Simulation summary

AsIn<sub>2</sub>P (P-4m2) was studied in LDA, where its volume equals 26.1 Å3/atom.
Within MACE-MPA-0+D3(BJ) (machine-learned potential), N<sub>4</sub>O<sub>6</sub>Ti<sub>5</sub>Zr (Cm) (under biaxial strain of -1% in the (001) plane) is found to have a volume of 11.8 Å3/atom.